First-principles data

When an O atom (bonded to 4 In; 3.70 Å from the defect) at an O vacancy holding two H (charge 0; as two H on metals; the missing O was bonded to 3 In and 1 Ga; nearest metals In at 2.1 Å, Ga at 2.2 Å, In at 2.3 Å, In at 2.4 Å and In at 3.3 Å) in amorphous indium gallium oxide with an atomic In:Ga ratio of 3:1 is calculated with r2SCAN meta-GGA (remark: not checked against measurements; a learned potential made the glass; with the core hole its sign may differ), the initial-state chemical shift of the O 1s binding energy from its mean in the defect-free film is 0.16 eV and the ΔEB(O 1s, initial state) with respect to the same site in the defect-free cell is 0.25 eV.
We ran r2SCAN meta-GGA on an O atom (bonded to 1 In and 2 Ga; 2.92 Å from the defect) at an O vacancy holding one H (charge -1; as H on metal; the missing O was bonded to 1 In and 2 Ga; nearest metals Ga at 1.6 Å, In at 1.7 Å, Ga at 2.1 Å, Ga at 3.2 Å and Ga at 3.8 Å) in amorphous indium gallium oxide with an atomic In:Ga ratio of 1:2 (remark: not checked against measurements; a learned potential made the glass; metals trap two of the electrons, and in HSE06 such forms are almost never as stable as charge +1; without the cell's charged background, about 0.2 eV higher per unit of positive charge; with the core hole its sign may differ) and found that its initial-state chemical shift of the O 1s binding energy from its mean in the defect-free film is -0.55 eV and its ΔEB(O 1s, initial state) with respect to the same site in the defect-free cell is -0.06 eV.
When an O atom (bonded to 1 In and 2 Ga; 3.78 Å from the defect) at an O vacancy (charge 0; the missing O was bonded to 1 In, 1 Ga and 1 Zn; nearest metals Zn at 1.6 Å, Ga at 1.6 Å, In at 2.2 Å, Ga at 3.2 Å and Ga at 3.7 Å) in amorphous In-Ga-Zn oxide (In:Ga:Zn = 3:2:1) is calculated with r2SCAN meta-GGA (remark: not checked against measurements; a learned potential made the glass; with the core hole its sign may differ), the initial-state chemical shift of the O 1s binding energy from its mean in the defect-free film is 0.40 eV and the ΔEB(O 1s, initial state) with respect to the same site in the defect-free cell is -0.11 eV.
We ran r2SCAN meta-GGA on an O atom (bonded to 4 In; 2.32 Å from the defect) at an O vacancy (charge +2; the missing O was bonded to 3 In and 1 Zn; nearest metals In at 2.3 Å, Zn at 2.4 Å, In at 2.7 Å, In at 2.8 Å and In at 3.0 Å) in amorphous indium zinc oxide with an atomic In:Zn ratio of 2:1 (remark: not checked against measurements; a learned potential made the glass; includes a lasting rearrangement of the glass; without the cell's charged background, about 0.2 eV higher per unit of positive charge; with the core hole its sign may differ) and found that its initial-state chemical shift of the O 1s binding energy from its mean in the defect-free film is 0.84 eV and its ΔEB(O 1s, initial state) with respect to the same site in the defect-free cell is 0.59 eV.